r²SCAN run on amorphous In-Ga-Zn oxide (In:Ga:Zn = 4:1:1), Zn atom (with a share of the trapped electrons; neighbours O at 1.90, 2.03 and 2.15 Å; nearest metal Ga at 2.41 Å; 1.73 Å from the defect) at an O vacancy (charge 0; the missing O was bonded to 2 In, 1 Ga and 1 Zn; nearest metals Zn at 1.7 Å, Ga at 2.0 Å, In at 2.4 Å, In at 2.6 Å and Ga at 3.2 Å) (remark: such values missed their lab check; a learned potential made the glass) finished: quadrupole coupling C_Q of ⁶⁷Zn = 27.2 MHz, field-gradient asymmetry η = 0.47
r²SCAN + T-matrix and Boltzmann transport run on 4H-carborundum, point defect Nb_Si, 4H polytype, quasi-cubic Si site, q = 0, spin moment 1 μ_B, isotropic average (remark: this method missed its lab check; leaves out scattering by the defect's spin or reorientation; rough, as its electronic state depends on the k-points; the force constants are rough) finished: lattice thermal conductivity at 300 K (1e17 defects/cm³) = 425 W/(m K), lattice thermal conductivity at 300 K (1e18 defects/cm³) = 397 W/(m K), lattice thermal conductivity at 300 K (1e19 defects/cm³) = 301 W/(m K), lattice thermal conductivity at 300 K (1e20 defects/cm³) = 153 W/(m K)
r²SCAN run on indium zinc oxide (amorphous, 5 In per 1 Zn), In atom (bonded to 6 O and 1 H; to 6 O without the defect; 2.24 Å from the defect) at interstitial H (charge -1; as H on metal; nearest metals In at 1.8 Å, In at 2.2 Å, In at 2.8 Å, In at 3.0 Å and In at 3.3 Å) (remark: not checked against measurements; a learned potential made the glass; the structure isn't a minimum in HSE06; usually not the lowest form at this charge; without the cell's charged background, about 0.2 eV higher per unit of positive charge; with the core hole its sign may differ) finished: initial-state In 1s binding-energy shift (relative to its element's mean in the defect-free film) = 0.05 eV, initial-state In 1s binding-energy shift (relative to the same atom without the defect) = 0.19 eV
PBE0-D3(BJ)//ωB97X-D3(BJ) run on the gas-phase dissociative electron attachment e⁻ + BMe2(NC4H8) → BMe(NC4H8) + CH3⁻, ligand: pyrrolidino (remark: not checked against measurements) finished: thermochemical threshold energy at 0 K = 4.34 eV
PBEsol run on TiN(111), with a full layer of F in the places of the next N, band of the symmetric Ti-F stretch of F bonded to three Ti (the higher in wavenumber of 2 such; one mode per cell), cell covering 0.9 square nanometres (remark: not checked against measurements; an idealized termination) finished: infrared intensity (per cell, field normal to the surface) = 110 km/mol
r²SCAN run on a-InGaZnO4 at a low density of 4.75 g/cm³, O atom (bonded to 2 In, 1 Ga and 1 Zn; 3.37 Å from the defect) at an O vacancy with one H 4.3 Å away (charge +1; as H on metal; the missing O was bonded to 2 In and 1 Ga; the metals nearest to the vacant site are Ga at 1.9 Å, In at 2.4 Å, In at 2.9 Å, Zn at 3.3 Å and Zn at 4.0 Å) (remark: such values missed their lab check; a learned potential made the glass; the sign means little, as η is near 1) finished: quadrupole coupling C_Q of ¹⁷O = 0.79 MHz, field-gradient asymmetry η = 0.90
HSE06 run on sphalerite-type cadmium(II) telluride, point defect Ge_Cd, spin state with total moment 1 μB for defect charge +1 and 0 μB for defect charge 0 (remark: such values missed their lab check) finished: relaxation energy (charge +1, from the geometry of charge 0) = 0.28 eV, Huang Rhys factor (charge +1, from the geometry of charge 0) = 21, effective phonon energy (charge +1, along the +1/0 configuration coordinate) = 12 meV, relaxation energy (charge 0, from the geometry of charge +1) = 0.30 eV, Huang Rhys factor (charge 0, from the geometry of charge +1) = 23, effective phonon energy (charge 0, along the +1/0 configuration coordinate) = 12 meV
rev-vdW-DF2 run on clean Pt(111), ordered monolayer of the amine C4H11N (R-NH2 → RNH2*, R = butyl), packing density 3.75 molecules/nm², 1 per supercell (remark: not checked against measurements) finished: reaction energy per molecule (from the uncoated surface and the gas, negative if favourable) = -1.38 eV, reaction energy per area (from the uncoated surface and the gas, negative if favourable) = -5.2 eV/nm², work function of the uncoated surface = 5.99 eV